DFT results

(11-20) hexagonal Pd2BiSb surface [P-6m2, No. 187], 6.3 Å slab by PBE -> density of states within about 0.2 eV of the Fermi level 0.702 states/eV per atom
HfNi4As2, (001) thin film, film thickness ~8 Å, plane indexed on the ordered lattice, Co replacing the outermost Ni atoms by revPBE -> density of states within about 0.2 eV of the Fermi level 1.050 states/eV per atom, spin polarisation near the Fermi level -41.55 %, largest spin moment on one atom 1.391 μB
trigonal CdMn3Te4 [P-3m1, No. 164] by r2SCAN (remark: not the ground state) -> density of states within about 0.2 eV of the Fermi level 0.378 states/eV per atom, spin polarisation near the Fermi level 21.91 %, largest spin moment on one atom 4.425 μB
(110) tetragonal TaCo2Al surface [P4/mmm, No. 123], 9.8 Å slab by r2SCAN -> density of states within about 0.2 eV of the Fermi level 0.866 states/eV per atom
(101) tetragonal SrCo2P2 surface [I4/mmm, No. 139], 3.5 Å slab by r2SCAN (remark: doubtful) -> density of states within about 0.2 eV of the Fermi level 0.410 states/eV per atom, spin polarisation near the Fermi level -40.76 %
(110) CsCl-type AgY surface, 15.2 Å slab by PBEsol -> density of states within about 0.2 eV of the Fermi level 0.815 states/eV per atom
TiMoCo [Ima2], (010) surface, 11.7 Å film by r2SCAN -> density of states within about 0.2 eV of the Fermi level 1.114 states/eV per atom
(001) orthorhombic TiCr2Si6 surface [C222, No. 21], 19.0 Å slab by rVV10 (remark: doubtful) -> density of states within about 0.2 eV of the Fermi level 0.609 states/eV per atom
TiAl2 [Cmmm] by PBEsol -> density of states within about 0.2 eV of the Fermi level 0.436 states/eV per atom
(101) tetragonal BaNi2P2 surface [I4/mmm, No. 139], 3.8 Å slab by PBE (remark: doubtful) -> density of states within about 0.2 eV of the Fermi level 0.382 states/eV per atom
(010) monoclinic Ag3O4 surface [P21/c, No. 14], 4.6 Å slab by r2SCAN+D3(BJ) -> density of states within about 0.2 eV of the Fermi level 0.727 states/eV per atom
TiO2, (100) thin film, t ≈ 9 Å, outermost O atoms replaced with Te by PBE -> density of states within about 0.2 eV of the Fermi level 0.420 states/eV per atom